| Formula | Case | Functional | Remark | Result |
|---|---|---|---|---|
| GeO2 layer on a Ge(001) substrate | int. 2 | HISS | one small model of the interface; the same calculation in HSE06 missed its lab check | valence band offset (VBM of Ge less that of amorphous GeO2) 3.66 eV; conduction band offset (CBM of amorphous GeO2 less that of Ge) 1.69 eV |
| stack of HfO2/nitrided SiO2 on Si(001) | interface 2, the first interface of SiO2 with HfO2 | HISS | one small model of the interface; the same calculation in HSE06 missed its lab check | valence band offset (VBM of amorphous SiO2 less that of amorphous HfO2) -0.40 eV; conduction band offset (CBM of amorphous HfO2 less that of amorphous SiO2) -1.78 eV |
| SnSe2(1L)/Ga2Se3(1L) stack (polar Ga2Se3, α-In2Se3 prototype) | 1×1/1×1 interface, polar sheet strained to commensurability, its P toward SnSe2, contact on its CN = 4 side | rev-vdW-DF2 with spin-orbit coupling | not checked against measurements; rough, as the gap is nearly or fully closed | valence band offset (SnSe2's edge minus the polar layer's) -0.654 eV; valence band edge of SnSe2 relative to the vacuum below the polar layer -6.875 eV; conduction band offset (SnSe2's edge minus the polar layer's) -1.144 eV; conduction band edge of SnSe2 relative to the vacuum below the polar layer -6.214 eV |
| BN(1L)/Al2Se3(1L) stack (polar Al2Se3, α-In2Se3 prototype) | √7×√7 on √3×√3 cells, rotated by 11°, the polar layer strained to fit, the polar layer's dipole away from BN, which lies on its sixfold side | HSE06 on r2SCAN+rVV10 geometries | not checked against measurements | valence band offset (BN's edge minus the polar layer's) 0.525 eV; valence band edge of BN relative to the vacuum below the polar layer -4.837 eV |
| stack of Al2O3 on Ga-terminated GaSb(001) | interface 1, the upper cation-terminated (001) face of GaSb against Al2O3 | r2SCAN | one small model of the interface; the same calculation in HSE06 missed its lab check | valence band offset (VBM of GaSb less that of amorphous Al2O3) 2.42 eV; conduction band offset (CBM of amorphous Al2O3 less that of GaSb) 1.75 eV |
| SiO2 layer on a Si(001) substrate | int. 2 | TASK | one small model of the interface; the same calculation in HSE06 missed its lab check | valence band offset (VBM of Si less that of amorphous SiO2) 3.66 eV; conduction band offset (CBM of amorphous SiO2 less that of Si) 3.84 eV |
| a stack of amorphous Y2O3 on amorphous SiO2 | interface 1 | HSE06 | one small model of the interface; this method missed its lab check | valence band offset (VBM of amorphous Y2O3 less that of amorphous SiO2) 1.42 eV; conduction band offset (CBM of amorphous SiO2 less that of amorphous Y2O3) 0.90 eV |
| a stack of amorphous La2O3 on amorphous SiO2 | interface 2 | HISS | one small model of the interface; the same calculation in HSE06 missed its lab check | valence band offset (VBM of amorphous La2O3 less that of amorphous SiO2) 2.46 eV; conduction band offset (CBM of amorphous SiO2 less that of amorphous La2O3) 0.73 eV |
| pseudomorphically strained Al0.25Ga0.75As layer on GaAs(001) | int. 2 | HISS | the alloy is an ordered stand-in; the same calculation in HSE06 missed its lab check | valence band offset (VBM of GaAs less that of Al0.25Ga0.75As) 0.15 eV |
| monolayer BN on a polar monolayer of CuInP2Se6 | √7×√7 on 1×1 cells, rotated by 19°, the polar layer strained to fit, the polar layer's dipole towards BN, which lies on its side with the Cu | r2SCAN+rVV10 | not checked against measurements | valence band offset (BN's edge minus the polar layer's) -0.394 eV; valence band edge of BN relative to the vacuum below the polar layer -6.592 eV; conduction band offset (BN's edge minus the polar layer's) 3.730 eV; conduction band edge of BN relative to the vacuum below the polar layer -1.301 eV |
| WSe2(1L)/Ga2Se3(1L) stack (polar Ga2Se3, α-In2Se3 prototype) | WSe2 (2×2) rotated 30° on the six-coordinate face of the polar monolayer (√3×√3), the latter strained to match and polarized away from the interface | rev-vdW-DF2 | not checked against measurements | valence band offset (WSe2's edge minus the polar layer's) 0.756 eV; valence band edge of WSe2 relative to the vacuum below the polar layer -4.359 eV; conduction band offset (WSe2's edge minus the polar layer's) 1.341 eV; conduction band edge of WSe2 relative to the vacuum below the polar layer -2.727 eV |
| stack of Al2O3 on Ga-terminated GaAs(001) | interface 2, the lower cation-terminated (001) face of GaAs against Al2O3 | HSE06 | one small model of the interface; this method missed its lab check | valence band offset (VBM of GaAs less that of amorphous Al2O3) 2.77 eV; conduction band offset (CBM of amorphous Al2O3 less that of GaAs) 1.42 eV |
| monolayer H-WTe2 on a polar monolayer of α-In2Se3 | 2×2 on √3×√3 cells, rotated by 30°, the polar layer strained to fit, the polar layer's dipole away from H-WTe2, which lies on its sixfold side | optB86b-vdW | not checked against measurements; rough, as the gap is nearly or fully closed | valence band offset (H-WTe2's edge minus the polar layer's) 1.123 eV; valence band edge of H-WTe2 relative to the vacuum below the polar layer -4.279 eV; conduction band offset (H-WTe2's edge minus the polar layer's) 1.307 eV; conduction band edge of H-WTe2 relative to the vacuum below the polar layer -3.131 eV |
| a stack of ZrO2/SiO2 on Si(001) | interface 3, the second interface of SiO2 with ZrO2 | r2SCAN | one small model of the interface; the same calculation in HSE06 missed its lab check | valence band offset (VBM of amorphous SiO2 less that of amorphous ZrO2) -0.43 eV; conduction band offset (CBM of amorphous ZrO2 less that of amorphous SiO2) -1.94 eV |
| amorphous HfO2 on amorphous In2O3 | int. 1 | TASK | one small model of the interface; the same calculation in HSE06 missed its lab check | valence band offset (VBM of amorphous In2O3 less that of amorphous HfO2) 0.30 eV; conduction band offset (CBM of amorphous HfO2 less that of amorphous In2O3) 3.00 eV |
| amorphous HfO2 on amorphous Al2O3 | int. 2 | TASK | one small model of the interface; the same calculation in HSE06 missed its lab check | valence band offset (VBM of amorphous HfO2 less that of amorphous Al2O3) -0.32 eV; conduction band offset (CBM of amorphous Al2O3 less that of amorphous HfO2) 1.12 eV |
| amorphous SiO2 on amorphous InGaZnO4 | int. 1 | HISS | one small model of the interface; the same calculation in HSE06 missed its lab check | valence band offset (VBM of amorphous InGaZnO4 less that of amorphous SiO2) 0.51 eV; conduction band offset (CBM of amorphous SiO2 less that of amorphous InGaZnO4) 4.48 eV |
| stack of pseudomorphic GaP on Si(001) | int. 1 | TASK | the same calculation in HSE06 missed its lab check | valence band offset (VBM of Si less that of GaP) 0.87 eV |
| a stack of amorphous ZrO2 on amorphous SiO2 | interface 2 | HISS | one small model of the interface; the same calculation in HSE06 missed its lab check | valence band offset (VBM of amorphous ZrO2 less that of amorphous SiO2) 0.58 eV; conduction band offset (CBM of amorphous SiO2 less that of amorphous ZrO2) 2.10 eV |
| ZrS2(1L)/Ga2Se3(1L) stack (polar Ga2Se3, α-In2Se3 prototype) | 1×1/1×1 interface, polar sheet strained to commensurability, its P toward ZrS2, contact on its CN = 4 side | r2SCAN+rVV10 | not checked against measurements; rough, as the gap is nearly or fully closed | valence band offset (ZrS2's edge minus the polar layer's) -1.518 eV; valence band edge of ZrS2 relative to the vacuum below the polar layer -7.653 eV; conduction band offset (ZrS2's edge minus the polar layer's) -1.378 eV; conduction band edge of ZrS2 relative to the vacuum below the polar layer -6.145 eV |
| amorphous HfO2 on amorphous InGaZnO4 | int. 2 | r2SCAN | one small model of the interface; the same calculation in HSE06 missed its lab check | valence band offset (VBM of amorphous InGaZnO4 less that of amorphous HfO2) -0.42 eV; conduction band offset (CBM of amorphous HfO2 less that of amorphous InGaZnO4) 3.35 eV |
| stack of Al2O3 on 4H-SiC(0001) | interface 1, the Si face, (0001), of 4H-SiC against Al2O3 | HSE06 | one small model of the interface; this method missed its lab check | valence band offset (VBM of 4H-SiC less that of amorphous Al2O3) 1.62 eV; conduction band offset (CBM of amorphous Al2O3 less that of 4H-SiC) 0.69 eV |
| stack of amorphous SiO2 on rutile SnO2(101) | int. 2 | TASK | one small model of the interface; the same calculation in HSE06 missed its lab check | valence band offset (VBM of rutile SnO2 less that of amorphous SiO2) 0.42 eV; conduction band offset (CBM of amorphous SiO2 less that of rutile SnO2) 5.37 eV |
| Si3N4 layer on a Si(001) substrate | int. 2 | HISS | one small model of the interface; the same calculation in HSE06 missed its lab check | valence band offset (VBM of Si less that of amorphous Si3N4) 1.72 eV; conduction band offset (CBM of amorphous Si3N4 less that of Si) 2.15 eV |
| HfSe2(1L)/In2S3(1L) stack (polar In2S3, α-In2Se3 prototype) | 1×1 HfSe2 on the octahedral side of a 1×1 polar layer, the latter strained to match with its dipole pointing away from the interface | rev-vdW-DF2 | not checked against measurements; rough, as the gap is nearly or fully closed | valence band offset (HfSe2's edge minus the polar layer's) 1.187 eV; valence band edge of HfSe2 relative to the vacuum below the polar layer -4.323 eV; conduction band offset (HfSe2's edge minus the polar layer's) 0.400 eV; conduction band edge of HfSe2 relative to the vacuum below the polar layer -3.871 eV |
| stack of orthorhombic Hf0.5Zr0.5O2(100) on amorphous Al2O3 | int. 2 | HSE06 | one small model of the interface; this method missed its lab check | valence band offset (VBM of orthorhombic Hf0.5Zr0.5O2 less that of amorphous Al2O3) -0.47 eV; conduction band offset (CBM of amorphous Al2O3 less that of orthorhombic Hf0.5Zr0.5O2) 0.35 eV |
| PtS2(1L)/Ga2S3(1L) stack (polar Ga2S3, α-In2Se3 prototype) | 1×1 PtS2 on the octahedral side of a 1×1 polar layer, the latter strained to match with its dipole pointing away from the interface | HSE06 on r2SCAN+rVV10 geometries | not checked against measurements | valence band offset (PtS2's edge minus the polar layer's) 0.591 eV; valence band edge of PtS2 relative to the vacuum below the polar layer -5.090 eV; conduction band offset (PtS2's edge minus the polar layer's) 0.464 eV; conduction band edge of PtS2 relative to the vacuum below the polar layer -2.520 eV |
| pseudomorphically strained Al0.25Ga0.75N layer on GaN(0001) | IF1, GaN(0001) Ga-face/Al0.25Ga0.75N | r2SCAN | the alloy is an ordered stand-in; the same calculation in HSE06 missed its lab check | valence band offset (VBM of GaN less that of Al0.25Ga0.75N) 0.21 eV |
| stack of SiO2 on relaxed Si0.75Ge0.25(001) | int. 1 | HISS | one small model of the interface; the alloy is an ordered stand-in; the same calculation in HSE06 missed its lab check | valence band offset (VBM of Si0.75Ge0.25 less that of amorphous SiO2) 4.70 eV; conduction band offset (CBM of amorphous SiO2 less that of Si0.75Ge0.25) 2.57 eV |
| stack of HfO2/SiO2 on Si0.5Ge0.5(001) strained to Si | interface 1, the upper (001) face of Si0.5Ge0.5 against SiO2 | HSE06 | one small model of the interface; the alloy is an ordered stand-in; this method missed its lab check | valence band offset (VBM of Si0.5Ge0.5 less that of amorphous SiO2) 4.49 eV; conduction band offset (CBM of amorphous SiO2 less that of Si0.5Ge0.5) 2.25 eV |
| ZrSe2(1L)/In2S3(1L) stack (polar In2S3, α-In2Se3 prototype) | 1×1/1×1 interface, polar sheet strained to commensurability, its P toward ZrSe2, contact on its CN = 4 side | rev-vdW-DF2 | not checked against measurements | valence band offset (ZrSe2's edge minus the polar layer's) -0.211 eV; valence band edge of ZrSe2 relative to the vacuum below the polar layer -7.217 eV; conduction band edge of ZrSe2 relative to the vacuum below the polar layer -6.815 eV |
| stack of amorphous SiO2 on β-Ga2O3(001) | int. 1 | HSE06 | one small model of the interface; this method missed its lab check | valence band offset (VBM of β-Ga2O3 less that of amorphous SiO2) 0.16 eV; conduction band offset (CBM of amorphous SiO2 less that of β-Ga2O3) 3.12 eV |